{"formula": "diamond cubic silicon", "sg": "Fd3̄m", "case": "tungsten interstitial defect, charge +1, spin 1/2, about C3v symmetry, nucleus: Si with 4 Si at 2.34 to 2.38 Å and 1 W at 2.50 Å, 2.5 Å from the atom with the most spin", "xc": "DD-PBE0 on HSE06 geometries", "remark": "sensitive to the k-mesh; rough, as it's sensitive to the k-mesh; the isotropic part lacks core polarization", "isotropic ²⁹Si hyperfine coupling a [MHz]": 27.3, "axial ²⁹Si hyperfine coupling b (A∥ = a + 2b) [MHz]": -1.16}
{"formula": "beta-Si3N4", "sg": "P63/m", "case": "Si on N's site next to interstitial H, charge +1, spin 1/2, on the N site with 3 Si at a mean 1.74 Å, about Cs symmetry, nucleus: Si with 4 N at 1.68 to 1.97 Å and 1 Si at 2.36 Å, 2.36 Å from the atom with the most spin", "xc": "PBEsol on HSE06 geometries", "remark": "this charge is never the stable one; the isotropic part lacks core polarization", "isotropic ²⁹Si hyperfine coupling a [MHz]": -5.66, "axial ²⁹Si hyperfine coupling b (A∥ = a + 2b) [MHz]": -12.8}
{"formula": "alpha-quartz silica", "case": "hydrogen interstitial defect complexed with carbon incorporated on the silicon sublattice, charge 0, spin 1/2, about C1 symmetry, nucleus: Si with 4 O at 1.61 to 1.65 Å, 2.66 Å from the atom with the most spin", "xc": "r2SCAN on HSE06 geometries", "remark": "this charge is never the stable one; the isotropic part lacks core polarization", "isotropic ²⁹Si hyperfine coupling a [MHz]": -10.0, "axial ²⁹Si hyperfine coupling b (A∥ = a + 2b) [MHz]": -1.73}
{"formula": "3C-silicon carbide", "case": "carbon vacancy defect complexed with a carbon vacancy defect, 3C polytype, charge +1, spin 1/2, about Cs symmetry, nucleus: Si with 4 C at 1.88 to 1.92 Å, 3.1 Å from the atom with the most spin, mean of 2 alike", "xc": "DD-PBE0 on HSE06 geometries", "remark": "the isotropic part lacks core polarization", "isotropic ²⁹Si hyperfine coupling a [MHz]": -8.43, "axial ²⁹Si hyperfine coupling b (A∥ = a + 2b) [MHz]": -0.88}